{"formula": "gaseous GaMe3(AsH3)⁺", "case": "doublet, cation of: (arsine)trimethylgallium", "xc": "ωB97X-D3(BJ)", "largest C-Ga-C angle [degrees]": 143}